PBEsol on HSE06 geometries predicts that a N–S defect pair (N_{O}–S_{O}) in wurtzite ZnO (P6₃mc) (charge 0, spin 1/2, about Cs symmetry, nucleus: Zn with 3 O at 1.96 Å and 1 S at 2.29 Å, 5.22 Å from the atom with the most spin) (remark: the isotropic part lacks core polarization) has an isotropic ⁶⁷Zn hyperfine coupling a of 1.37 MHz and an axial ⁶⁷Zn hyperfine coupling b (A∥ = a + 2b) of 2.05 MHz.